DFT results

optB88-vdW//rev-vdW-DF2 run on an adlayer of acac on Al-terminated Ni2Al3(10-11), 1.21 nm² cell, acac: acetylacetonate (remark: not checked against measurements; the surface itself rearranges; a forced packing, past saturation) finished: adsorbate formation energy, averaged over all adsorbates at 5.0/nm², with respect to CH4(g), H2O(g) and H2(g) = 3.94 eV